First-principles data

When Cs₃La₃Si₂Cl₄ (Cc) is calculated with GGA-PBE, the bulk modulus is 18 GPa.